Simulation summary

- non-crystalline HfO2 with 6.7 surface OH groups per square nanometer, reaction HfCl4 → HfCl3* + Cl* at a full inhibitor layer of imidazole (bound by imidazole + OH* → C3H3N2* + H2O; 3.3 per nm²), surface cell area 1.19 nm², p = 10 Pa: transition-state theory on ωB97M-V//r2SCAN+rVV10 (remark: not checked against measurements; from a constrained structure, not a true saddle; one patch of a glass that a learned potential made; the product can fall back, so it assumes a further step that takes 1 s; with estimated vibrations) log10 of the net rate per site in s⁻¹ at 150 °C, ignoring competing reactions -2.5, log10 of the net rate per site in s⁻¹ at 250 °C, ignoring competing reactions -1.8, log10 of the net rate per site in s⁻¹ at 350 °C, ignoring competing reactions -1.3
- W(110) surface covered by half a monolayer of oxygen on triply coordinated sites in a (2×1) pattern, reaction [C6H6N]* + Ru(EtCp)2 → EtCp* + [C6H6N]Ru(EtCp) (Ru(EtCp)2 = bis(ethylcyclopentadienyl)ruthenium) at a full inhibitor layer of aniline (bound by aniline → C6H6N* + ½ H2; 3.5 per nm²), less one molecule per cell,, surface cell area 1.70 nm², p = 10 Pa: transition-state theory on r2SCAN+rVV10 (remark: not checked against measurements; a lower path may exist; an inhibitor lifts off the surface, over an unknown barrier; from a constrained structure, not a true saddle; the final products' energy is unknown; with estimated vibrations) log10 of the net rate per site in s⁻¹ at 150 °C, ignoring competing reactions -30.7, log10 of the net rate per site in s⁻¹ at 250 °C, ignoring competing reactions -25.0, log10 of the net rate per site in s⁻¹ at 350 °C, ignoring competing reactions -21.1
- Ru(0001) with a (2×2) overlayer of 0.25 ML O in hcp hollow sites, reaction [C4H9S]* + Ru(EtCp)2 → EtCp* + [C4H9S]Ru(EtCp) (Ru(EtCp)2 = bis(ethylcyclopentadienyl)ruthenium) at a full inhibitor layer of butanethiol (bound by BuSH → C4H9S* + ½ H2; 5.7 per nm²), less one molecule per cell,, surface cell area 1.76 nm², p = 10 Pa: transition-state theory on r2SCAN+rVV10 (remark: not checked against measurements; an inhibitor lifts off the surface, over an unknown barrier; from a constrained structure, not a true saddle; the final products' energy is unknown; the reference layer relaxed to a lower form; with estimated vibrations) log10 of the net rate per site in s⁻¹ at 150 °C, ignoring competing reactions -53.3, log10 of the net rate per site in s⁻¹ at 250 °C, ignoring competing reactions -43.2, log10 of the net rate per site in s⁻¹ at 350 °C, ignoring competing reactions -36.3
- bare TiN(100), reaction EtI → I* + C2H5* (EtI = iodoethane), 1.16 nm² cell, gas at 10 Pa: transition-state theory on rev-vdW-DF2//r2SCAN+rVV10 (remark: this method missed its lab check on sticking probabilities; no saddle was found; the product can fall back, so it assumes a further step that takes 1 s) log10 of the net rate per site in s⁻¹ at 150 °C, ignoring competing reactions 4.3, log10 of the net rate per site in s⁻¹ at 250 °C, ignoring competing reactions 3.8, log10 of the net rate per site in s⁻¹ at 350 °C, ignoring competing reactions 1.3, log10 of the net rate per site in s⁻¹ at 450 °C, ignoring competing reactions -0.6
- methylated a-SiO2 slab modeling SiOCH, bearing 2.8 Si-CH3 groups and 1.4 OH groups per nm², reaction CCTBA → Co2(CO)5(C6H10)* + CO (CCTBA = dicobalt hexacarbonyl tert-butylacetylene), surface cell area 1.45 nm², p = 10 Pa: transition-state theory on optB88-vdW//r2SCAN+rVV10 (remark: r2SCAN+rVV10 missed its lab check on sticking probabilities; from a constrained structure, not a true saddle; one patch of a glass that a learned potential made; the slab may have a lower form; with estimated vibrations) log10 of the net rate per site in s⁻¹ at 150 °C, ignoring competing reactions -10.4, log10 of the net rate per site in s⁻¹ at 250 °C, ignoring competing reactions -9.0, log10 of the net rate per site in s⁻¹ at 350 °C, ignoring competing reactions -8.1, log10 of the net rate per site in s⁻¹ at 450 °C, ignoring competing reactions -7.4